Simulation summary

## gallium aluminum oxide Ga3AlO6 [Cm], +0.8% axial strain in the [010] direction
PET-MAD-S 1.6+D3(BJ) (machine-learned potential) results
V/N: 10.1 A^3/atom

## anatase (TiO2), +1% (110) biaxial strain
DFT-PBEsol results
out-of-plane strain ε⊥ for the (110) orientation: -1.092 %